bare Ru(0001), reaction C2H5S* + H2O → C2H6S + OH* at a full inhibitor layer of diethyl sulfide (bound by Et2S → C2H5S* + C2H5*; 2.5 per nm²), 1.57 nm² cell by r2SCAN+rVV10 (remark: the reference surface relaxed to a lower form) => Bader charge of the reacting S atom at the transition state -0.17 e, Bader charge of the reacting O atom at the transition state -1.12 e, Bader charge of the reacting H atom at the transition state 0.14 e
disordered RuO2 layer on Ru(0001), with 3.8 OH per nm² (a model of ruthenium's native oxide), reaction O-H* + Hf(NMe2)4 → O-Hf(NMe2)3* + HNMe2 (Hf(NMe2)4 = tetrakis(dimethylamido)hafnium) at a full inhibitor layer of pyridine (bound by pyridine → pyridine*; 1.9 per nm²), 1.57 nm² cell by rev-vdW-DF2//r2SCAN+rVV10 (remark: not checked against measurements; its electronic state is in doubt; one patch of a glass that a learned potential made; the reference layer relaxed to a lower form) => ΔE‡ relative to the separated reactants -1.19 eV, TS energy on the inhibited surface relative to that on the uninhibited surface, each at its best site 1.60 eV, energy change of reaction from isolated reactants to adsorbed products -1.89 eV, ΔE_rxn (separated reactants → separated products) -2.20 eV
H-terminated 4H-SiC(0001) (one H per surface Si atom), reaction Mo(PhEt)2 → Mo(PhEt)* + PhEt (Mo(PhEt)2 = bis(ethylbenzene)molybdenum), lateral cell area: 0.98 nm² by rev-vdW-DF2//r2SCAN+rVV10 (remark: not checked against measurements; a structure isn't fully relaxed; on the hexagonally stacked one of this polytype's two terraces) => ΔE_rxn (separated reactants → separated products) 0.47 eV
amorphous HfO₂ with 6.7 OH/nm², reaction Hf(NMe2)4 → HfC8H24N4(H)* (in which the surface's O-H bond parts, with what it took from the surface in brackets; Hf(NMe2)4 = tetrakis(dimethylamido)hafnium) at a full inhibitor layer of octylphosphonic acid (bound by OctPO3H2 + OH* → PC8H17O3* + H* + H2O; 5.0 per nm²), lateral cell area 1.19 nm², under 10 Pa of gas by transition-state theory on rev-vdW-DF2//r2SCAN+rVV10 (remark: not checked against measurements; from a constrained structure, not a true saddle; one patch of a glass that a learned potential made; the final products' energy is unknown; the reference layer relaxed to a lower form; with estimated vibrations) => common logarithm of the net per-site reaction rate in s⁻¹ at 150 °C, competition from other reactions ignored -127.1, common logarithm of the net per-site reaction rate in s⁻¹ at 250 °C, competition from other reactions ignored -103.9, common logarithm of the net per-site reaction rate in s⁻¹ at 350 °C, competition from other reactions ignored -88.0
bare Co(0001), bis(ethylcyclopentadienyl)ruthenium adsorbed on a full inhibitor layer of butylphosphonic acid (bound by BuPO3H2 → PC4H10O3* + ½ H2; 5.4 per nm²), less one molecule per cell,, 1.47 nm² cell by optB88-vdW//r2SCAN+rVV10 (remark: not checked against measurements) => molecular adsorption energy (negative if bound) -0.97 eV
dehydrated a-SiO₂ (1.4 free OH nm⁻², strained and exposed Si), reaction [C4H9S]* + Ru(EtCp)2 → EtCp* + [C4H9S]Ru(EtCp) (Ru(EtCp)2 = bis(ethylcyclopentadienyl)ruthenium) at a full inhibitor layer of butanethiol (bound by BuSH → C4H9S* + H*; 0.7 per nm²), lateral cell area 1.45 nm², under 10 Pa of gas by transition-state theory on r2SCAN+rVV10 (remark: not checked against measurements; from a constrained structure, not a true saddle; one patch of a glass that a learned potential made; the slab has a lower form; with estimated vibrations) => common logarithm of the net per-site reaction rate in s⁻¹ at 150 °C, competition from other reactions ignored -30.6, common logarithm of the net per-site reaction rate in s⁻¹ at 250 °C, competition from other reactions ignored -25.4, common logarithm of the net per-site reaction rate in s⁻¹ at 350 °C, competition from other reactions ignored -21.8
bare TiN(100) surface, reaction [C6H6N]* + Cu(dmap)2 → dmap* + [C6H6N]Cu(dmap) (Cu(dmap)2 = bis(1-dimethylamino-2-propoxo)copper) at a full inhibitor layer of aniline (bound by aniline → C6H6N* + ½ H2; 4.5 per nm²), lateral cell area 1.78 nm², under 10 Pa of gas by transition-state theory on r2SCAN+rVV10 (remark: not checked against measurements; from a constrained structure, not a true saddle; its electronic state is in doubt; the final products' energy is unknown; with estimated vibrations) => common logarithm of the net per-site reaction rate in s⁻¹ at 150 °C, competition from other reactions ignored -57.7, common logarithm of the net per-site reaction rate in s⁻¹ at 250 °C, competition from other reactions ignored -47.2, common logarithm of the net per-site reaction rate in s⁻¹ at 350 °C, competition from other reactions ignored -40.1
clean copper (111) surface, reaction [C8H17O3P]H* + Hf(NMe2)4 → [C8H17O3P]Hf(NMe2)3* + HNMe2 (Hf(NMe2)4 = tetrakis(dimethylamido)hafnium) at a full inhibitor layer of octylphosphonic acid (bound by OctPO3H2 → PC8H18O3* + ½ H2; 5.4 per nm²), less one molecule per cell,, lateral cell area: 1.48 nm² by r2SCAN+rVV10 (remark: not checked against measurements; from a constrained structure, not a true saddle; the reference layer relaxed to a lower form) => ΔE‡ relative to the separated reactants 3.45 eV, activation energy from the adsorbed state 3.98 eV